We ran HSE06@PBE on tetragonal InGaAl₂N₄ (I4̄2m) ([100]–[001] shear strain: +2.25%) and found that its theoretical bandgap is 2.9 eV.